Computed values

* dissociation of adsorbed (CH3)3CNH2 into adsorbed (CH3)3CNH and H on (CH3)3CN-precovered Mo(110) (2.9 (CH3)3CN per nm²), slab cell with a surface area of 1.75 nm²: harmonic transition-state theory on optB88-vdW//rev-vdW-DF2 (remark: the same calculation in rev-vdW-DF2 missed its lab check on clean surfaces' barriers; may be too fast, as any rise to the separated fragments isn't counted) log10(kf/s⁻¹) at 200 °C 5.3, log10(kf/s⁻¹) at 300 °C 6.6, log10(kf/s⁻¹) at 400 °C 7.6, log10(reaction probability per collision from the gas) at 300 °C, site blocking by the layer ignored -6.8
* surface reaction HCOOH* → CHOH* + O* over Rh(211) in the presence of 1.7 adsorbed acac groups per nm², 1.78 nm² cell, acac: acetylacetonate: harmonic transition-state theory on RPBE//rev-vdW-DF2 log10(kf/s⁻¹) at 200 °C 0.5, log10(kf/s⁻¹) at 300 °C 2.5, log10(kf/s⁻¹) at 400 °C 3.8, log10 of the backward rate constant in site⁻¹ s⁻¹ at 300 °C and unit coverages 1.5
* the reaction N2H4* → 2 NH2* on Ru(0001) precovered with 1.3 dmpd per nm², 1.59 nm² cell, dmpd: 2,4-dimethylpentadienyl: harmonic transition-state theory on optB88-vdW//rev-vdW-DF2 (remark: the same calculation in rev-vdW-DF2 missed its lab check on clean surfaces' barriers) log10(kf/s⁻¹) at 200 °C 11.5, log10(kf/s⁻¹) at 300 °C 11.9, log10(kf/s⁻¹) at 400 °C 12.1, log10 of the backward rate constant in site⁻¹ s⁻¹ at 300 °C and unit coverages -4.0
* dissociation of adsorbed HfNI3 into adsorbed HfNI2 and I on the Hf/N-terminated HfN(100) surface: harmonic transition-state theory on optB88-vdW//rev-vdW-DF2 (remark: the same calculation in rev-vdW-DF2 missed its lab check on barriers; the saddle has no imaginary mode on a rigid slab) log10(kf/s⁻¹) at 200 °C 9.2, log10(kf/s⁻¹) at 300 °C 9.8, log10(kf/s⁻¹) at 400 °C 10.2, log10 of the backward rate constant in site⁻¹ s⁻¹ at 300 °C and unit coverages 11.1
* the reaction CH3CH2CH3* → CH3CH2CH2* + H* on Al-terminated NiAl(100): harmonic transition-state theory on r2SCAN+rVV10//rev-vdW-DF2 (remark: the same calculation in rev-vdW-DF2 missed its lab check on barriers) log10(kf/s⁻¹) at 200 °C 3.1, log10(kf/s⁻¹) at 300 °C 4.6, log10(kf/s⁻¹) at 400 °C 5.6, log10 of the backward rate constant in site⁻¹ s⁻¹ at 300 °C and unit coverages -1.2, log₁₀ of the surface reaction probability per collision from the gas phase at 300 °C -8.1
* the reaction Ni(CH2CHCH2)2* → Ni(CH2CHCH2)(CH2CHCH)* + H* on Ni/Si-terminated NiSi(111) precovered with 7.8 Ni per nm², 1.16 nm² cell: harmonic transition-state theory on optB88-vdW//rev-vdW-DF2 (remark: the same calculation in rev-vdW-DF2 missed its lab check on clean surfaces' barriers; an adsorbed state may be short-lived; the barrier may be far too high, as the path may not begin at the reactant's lowest pose; a lower path, on which other bonds change too, may exist; may be too fast, as any rise to the separated fragments isn't counted) log10(kf/s⁻¹) at 200 °C 1.5, log10(kf/s⁻¹) at 300 °C 3.4, log10(kf/s⁻¹) at 400 °C 4.8
* cyclo[CH(SiCl2)CHCHCHCH](ads) → cyclo[CH(SiCl)CHCHCHCH](ads) + Cl(ads) on Si/Ti-terminated TiSi2(131) (C54 structure, axes a < b < c): harmonic transition-state theory on RPBE//rev-vdW-DF2 (remark: the saddle has no imaginary mode on a rigid slab; the barrier may be too low, as DFT didn't follow the whole path) log10(kf/s⁻¹) at 200 °C 11.8, log10(kf/s⁻¹) at 300 °C 12.0, log10(kf/s⁻¹) at 400 °C 12.1, log10 of the backward rate constant in site⁻¹ s⁻¹ at 300 °C and unit coverages 7.2
* reaction SiClN(C(CH3)(NCH3))(CH3)* → Me-amd* + SiCl* on Sc/Si-terminated ScSi(010) (axes c < a < b), Me-amd: N,N'-dimethylacetamidinate: harmonic transition-state theory on RPBE//rev-vdW-DF2 (remark: the barrier may be far too high, as the path may not begin at the reactant's lowest pose) log10(kf/s⁻¹) at 200 °C 10.3, log10(kf/s⁻¹) at 300 °C 10.8, log10(kf/s⁻¹) at 400 °C 11.2